Q: What does a mean-field microkinetic model on rev-vdW-DF2 (worse than guessing on published processes) give for thermally activated (plasma-free) ALD of WSi₂ on tetragonal WSi₂(112) with Si termination, exposures in the order WCl₆, SiCl₄, H₂ (doses: 10 Pa for 2 s then 100 Pa for 10 s then 100 Pa for 10 s, with 5 s purges) (remark: this model missed its lab check; some by-products' volatility is assumed; saturation is unsure, as dense layers rebuild the surface; no growth of WSi2, with solid WCl4 favoured; that may be false, as this functional puts deposition too far uphill; not yet steady)?
A: The net Si deposition per ALD cycle at 100 °C is 0.00 atoms/nm² and the net W deposition per ALD cycle at 100 °C is 0.00 atoms/nm².

Task: estimate the a mean-field microkinetic model on r2SCAN+rVV10//rev-vdW-DF2 (worse than guessing on published processes) result for thermal ALD of TaSi2 on Si-terminated TaSi2(10-12) from Ta(CH3O)5, then SiH3CH3 (doses: 10 Pa for 2 s then 100 Pa for 10 s, with 5 s purges) (remark: this model missed its lab check; growth from the precursor alone may be false; the model has no sink for the precursor's carbon, so any that stays limits growth; saturation is unsure, as dense layers rebuild the surface; no growth of TaSi2, with solid TaC favoured; that may be false, as this functional puts deposition too far uphill).
Answer: net Si deposition per ALD cycle at 100 °C 0.00 atoms/nm² and net Ta deposition per ALD cycle at 100 °C 0.00 atoms/nm²

Task: estimate the a mean-field microkinetic model on rev-vdW-DF2 (worse than guessing on published processes) result for thermal ALD of TiSi2 on Si-terminated C54-TiSi2(111) from TiF4, then SiH4 (doses: 10 Pa for 2 s then 100 Pa for 10 s, with 5 s purges) (remark: this model missed its lab check; some by-products' volatility is assumed; saturation is unsure, as dense layers rebuild the surface; self-limited growth; the amount may depend on the film's assumed reach).
Answer: net Si deposition per ALD cycle at 400 °C 14 atoms/nm² and net Ti deposition per ALD cycle at 400 °C 6.8 atoms/nm²